DFT results

Formula  Symmetry  System  Method  Result  observed
HgInO2  P4mm, No. 99  -  PBE+D3(BJ)  density 8.858 g/cm³; mean distance to the nearest neighbour 2.216 Å; lattice constant a 4.072 Å; lattice constant c 3.927 Å; mean distance from the Hg site to its 4 nearest neighbours 2.409 Å  -
In3P2Sb  P3m1, No. 156  -  PBEsol  density 5.171 g/cm³; mean distance to the nearest neighbour 2.605 Å; lattice constant a 4.292 Å; lattice constant c 21.26 Å; mean distance from the P site to its 4 nearest neighbours 2.586 Å  -
Mg6HgTe7  R3m, No. 160  -  PBE  density 4.225 g/cm³; mean distance to the nearest neighbour 2.823 Å; lattice constant a 4.622 Å; lattice constant c 78.99 Å; mean distance from the Mg site to its 4 nearest neighbours 2.822 Å  -
Ga5InN4As2  P3m1  -  r2SCAN  density 5.955 g/cm³; mean distance to the nearest neighbour 2.049 Å; lattice constant a 3.258 Å; lattice constant c 20.31 Å; mean distance from the In site to its first shell of neighbours 2.331 Å  -
RuCd2Al  Pm, No. 6  -  PBEsol  density 7.894 g/cm³; mean distance to the nearest neighbour 2.609 Å; lattice constant a 7.002 Å; lattice constant b 3.027 Å; lattice constant c 7.027 Å; β of the conventional cell 94.59 °  -
Ba2RuNbO6  P4/mmm, No. 123  -  r2SCAN  density 6.998 g/cm³; mean distance to the nearest neighbour 2.160 Å; lattice constant a 4.074 Å; lattice constant c 8.073 Å; mean distance from the Ru site to its 6 nearest neighbours 2.051 Å  -
Ta5VC3N3  Imm2, No. 44  -  PBEsol  density 12.59 g/cm³; mean distance to the nearest neighbour 2.053 Å; lattice constant a 5.817 Å; lattice constant b 9.002 Å; lattice constant c 5.206 Å; mean distance from the V site to its 3 nearest neighbours 1.972 Å  -
ZrMnCoAl  F-43m  -  PBE  density 6.843 g/cm³; mean distance to the nearest neighbour 2.635 Å; lattice constant a 6.085 Å; mean distance from the Zr site to its 8 nearest neighbours 2.635 Å  -
InTe  Fm-3m, No. 225  biaxially strained by -1.2% in the (001) plane  PBEsol  density 6.997 g/cm³; mean distance to the nearest neighbour 3.044 Å; shortest distance from In to its first shell of neighbours 3.044 Å; longest distance from In to its first shell of neighbours 3.105 Å; strain normal to the (001) plane 0.804 %  unstrained InTe (I4/mcm): density = 6.29 g/cm³ (298 K)
ZrSiCSn  P3m1  -  PBE  density 5.906 g/cm³; mean distance to the nearest neighbour 2.323 Å; lattice constant a 3.172 Å; lattice constant c 16.13 Å; mean distance from the Zr site to its first shell of neighbours 3.083 Å  -
Co2Ni2Mn  R-3m, No. 166  -  PBEsol  density 9.435 g/cm³; mean distance to the nearest neighbour 2.418 Å; lattice constant a 2.434 Å; lattice constant c 29.87 Å; mean distance from the Mn site to its 12 nearest neighbours 2.420 Å  -
6H-SiC  P63mc, No. 186  initially P63mc, polymorph 2  LDA  density 3.269 g/cm³; mean distance to the nearest neighbour 1.876 Å; lattice constant a 3.064 Å; lattice constant c 15.03 Å; shortest distance from Si to another atom 1.875 Å  density = 3.21 g/cm³ (6H, calculated from cell, X-ray), a = 3.082, c = 15.112 Å (6H)
GaP  P-6m2  -  rev-vdW-DF2  density 3.588 g/cm³; mean distance to the nearest neighbour 2.265 Å; lattice constant a 3.922 Å; lattice constant c 6.995 Å; mean distance from the Ga site to its 3 nearest neighbours 2.265 Å  GaP (cubic, F-43m): density = 4.1 g/cm³ (293 K)
CoZn3  P42/mnm, No. 136  -  PBE  density 6.787 g/cm³; mean distance to the nearest neighbour 2.352 Å; lattice constant a 6.093 Å; lattice constant c 6.725 Å; mean distance from the Zn site to its first shell of neighbours 2.664 Å  -
HfTa2V4N7  C2/m, No. 12  -  PBE  density 10.01 g/cm³; mean distance to the nearest neighbour 2.052 Å; lattice constant a 9.977 Å; lattice constant b 3.020 Å; lattice constant c 9.319 Å; β of the conventional cell 95.63 °  -
Hf2TiC3  I4/mmm, No. 139  -  PBE  density 10.30 g/cm³; mean distance to the nearest neighbour 2.228 Å; lattice constant a 3.229 Å; lattice constant c 13.63 Å; mean distance from the Ti site to its 6 nearest neighbours 2.262 Å  -
Si-III  -  biaxially strained by +2% in the (001) plane  PBE  density 2.453 g/cm³; mean distance to the nearest neighbour 2.347 Å; shortest distance from Si to its first shell of neighbours 2.347 Å; longest distance from Si to its first shell of neighbours 2.433 Å; strain normal to the (001) plane -1.033 %  Si (Si-III (gamma), cubic, Ia-3): density = 2.559 g/cm³ (metastable, after pressure release)
TiNbFe4  F-43m, No. 216  -  PBE  density 7.798 g/cm³; mean distance to the nearest neighbour 2.528 Å; lattice constant a 6.769 Å; mean distance from the Ti site to its 16 nearest neighbours 2.837 Å  -
GeBiSbS4  I-4m2, No. 119  -  PBE  density 5.175 g/cm³; mean distance to the nearest neighbour 2.716 Å; lattice constant a 5.561 Å; lattice constant c 11.03 Å; mean distance from the S site to its first shell of neighbours 2.770 Å  -
Zn4SSe3  Pm, No. 6  -  r2SCAN  density 5.027 g/cm³; mean distance to the nearest neighbour 2.394 Å  -
K5CuSe3  P-62m, No. 189  -  PBEsol  density 2.646 g/cm³; mean distance to the nearest neighbour 2.859 Å; lattice constant a 8.631 Å; lattice constant c 4.825 Å; mean distance from the Cu site to its 3 nearest neighbours 2.395 Å  -
Pb2Cr2Te5  P-3m1  -  rVV10  density 7.162 g/cm³; mean distance to the nearest neighbour 2.946 Å; lattice constant a 4.208 Å; lattice constant c 17.48 Å; mean distance from the Cr site to its 6 nearest neighbours 2.822 Å  -
Cd3SSe2  I4/mmm  -  PBEsol  density 6.765 g/cm³; mean distance to the nearest neighbour 2.735 Å; lattice constant a 3.937 Å; lattice constant c 16.70 Å; mean distance from the Cd site to its 6 nearest neighbours 2.784 Å  -
Y3LuSi6N8O6  Cm  -  PBEsol  density 4.872 g/cm³; mean distance to the nearest neighbour 1.793 Å; lattice constant a 10.69 Å; lattice constant b 10.71 Å; lattice constant c 4.871 Å; β of the conventional cell 90.11 °  -